Simulation summary

With transition-state theory on HSE06-D3(BJ)//r2SCAN+rVV10, we obtain for bis(ethylcyclopentadienyl)ruthenium adsorbed on a full inhibitor layer of octylphosphonic acid (bound by OctPO3H2 + OH* → PC8H18O3* + H2O; 4.1 per nm²) on amorphous SiO2 with 4.1 OH/nm² (1.45 nm² periodic slab model) (remark: not checked against measurements; one patch of a glass that a learned potential made; the slab has a lower form; with estimated vibrations) a log10 of the rate constant of molecular desorption in s⁻¹ (150 °C) of 11.8. With transition-state theory on rev-vdW-DF2//r2SCAN+rVV10, we obtain for tetrakis(dimethylamido)hafnium adsorbed on a full inhibitor layer of octylphosphonic acid (bound by OctPO3H2 + OH* → PC8H17O3* + H* + H2O; 5.0 per nm²), less one molecule per cell, on amorphous HfO2 with 6.7 OH/nm² (1.19 nm² periodic slab model) (remark: not checked against measurements; one patch of a glass that a learned potential made; the reference layer relaxed to a lower form; with estimated vibrations) a log10 of the rate constant of molecular desorption in s⁻¹ (150 °C) of 12.4. With transition-state theory on optB88-vdW//r2SCAN+rVV10, we obtain for Hf(NO3)4 adsorbed on a full inhibitor layer of aniline (bound by aniline → C6H6N* + ½ H2; 5.4 per nm²), less one molecule per cell, on bare Cu(111) slab (1.48 nm² periodic slab model) (remark: not checked against measurements; with estimated vibrations) a log10 of the rate constant of molecular desorption in s⁻¹ (350 °C) of 13.0. With transition-state theory on optB88-vdW//r2SCAN+rVV10, we obtain for tris(methylcyclopentadienyl)yttrium adsorbed on a full inhibitor layer of aniline (bound by aniline → C6H6N* + ½ H2; 4.5 per nm²) on pristine TiN(100) (1.78 nm² periodic slab model) (remark: not checked against measurements; with estimated vibrations) a log10 of the rate constant of molecular desorption in s⁻¹ (150 °C) of 10.5, a log10 of the rate constant of molecular desorption in s⁻¹ (250 °C) of 12.0 and a log10 of the rate constant of molecular desorption in s⁻¹ (350 °C) of 13.0.